Computed values

Within r²SCAN+rVV10, a surface Hf atom (bonded to 6 O, and to F of the adsorbate; 0.9 Å below the adsorbate-free surface's top heavy atom) beside intact adsorbed ClF3 on clean monoclinic HfO2(-111) surface (adsorbed at a surface density of 0.76 × 10¹⁴ per cm²) (remark: at best metastable, as a reacted form is lower) is found to have a Hf-O bond length (min) of 1.98 Å, a maximum bond distance r_max(Hf–O) of 2.39 Å and a distance from surface Hf to the bonded F atom of the adsorbate of 2.29 Å. Within r2SCAN, SiO2 in P42/mnm (rutile-type structure, in tension along [001], other stresses relaxed) (remark: past the first instability in r2SCAN) is found to have a stiffness of the softest long-wavelength acoustic mode at a tensile strain of 17.5% of 79.4 GPa and a stiffness of the softest long-wavelength acoustic mode at a tensile strain of 20% of 53.7 GPa.